Computed values

[HSE06 with 35% exact exchange] Cd2Al2Te5 (space group C2, No. 5), share: 35: band gap by HSE06 with 35% exact exchange = 2.63 eV